Computed values

Fe<sub>4</sub>P (P-43m) | PBE | formation energy per atom 0.54 eV/atom
LaTaO4 (P-4m2) | r2SCAN | formation energy per atom -3.15 eV/atom
Na<sub>2</sub>GeO<sub>3</sub> (Cmc2<sub>1</sub>) | r²SCAN+D3(BJ) (remark: doubtful: it includes the strain energy of another functional's geometry) | formation energy per atom -1.97 eV/atom
La<sub>2</sub>NiTiS<sub>6</sub> (Fm-3m) | PBEsol | formation energy per atom -1.40 eV/atom
ordered GaSe<sub>0.25</sub>S<sub>0.75</sub> (P3m1) | r²SCAN+D3(BJ) (remark: doubtful: it includes the strain energy of another functional's geometry) | formation energy per atom -0.79 eV/atom
AgNiAsCl (R3m) | WC (remark: doubtful: it includes the strain energy of another functional's geometry) | formation energy per atom -0.14 eV/atom
Pb<sub>6</sub>S<sub>3</sub>SeTe<sub>2</sub> (P3m1) | PBEsol | formation energy per atom -0.33 eV/atom
IrCu (Pm-3m) | RPBE | formation energy per atom 0.33 eV/atom
Tl<sub>2</sub>VCS (P-6m2) | LDA (remark: doubtful) | formation energy per atom 0.28 eV/atom
YSc<sub>2</sub>N<sub>3</sub> (I4/mmm) | PBEsol | formation energy per atom -1.96 eV/atom
RuCu<sub>9</sub>Al<sub>2</sub> (P-3m1) | WC (remark: doubtful: it includes the strain energy of another functional's geometry) | formation energy per atom -0.01 eV/atom
PtCoGeSi (Pmc2<sub>1</sub>) | SevenNet-0 (machine-learned potential) | formation energy per atom -0.50 eV/atom
Na2La2Zr3O10 (I4/mmm) | SevenNet-l3i5+D3(BJ) (machine-learned potential) | formation energy per atom -3.05 eV/atom
In<sub>2</sub>GaAs<sub>3</sub> (I-4m2) | LDA | formation energy per atom -0.23 eV/atom
MgCd<sub>4</sub>Se<sub>3</sub>Te<sub>2</sub> (R3m) | PW91 | formation energy per atom -0.65 eV/atom
SbB5N6 (P-6m2) | PET-OMat-S (machine-learned potential) (remark: doubtful: it includes the strain energy of another functional's geometry) | formation energy per atom 0.66 eV/atom